First-principles data

| Crystal | Space group | Case | lab value | Theory | Result |
|---|---|---|---|---|---|
| 2H-silicon carbide | P63mc | -2.25% [11-20] uniaxial strain | unstrained SiC (2H, P63mc): electronic permittivity = 6.51 (in the basal plane), refractive index = 2.6686 (at 500 nm) | PBEsol | lowest zone-centre optic mode frequency (negative when imaginary) 250.4 cm⁻¹; average electronic part of the relative permittivity 7.138; zero-frequency electronic refractive index (directional average) 2.672 |
| orthorhombic ordered Ge0.125Si0.875 | Pmm2 | at a pressure of 4 GPa | - | GFN1-xTB (tight binding) | lowest zone-centre optic mode frequency (negative when imaginary) 84.37 cm⁻¹ |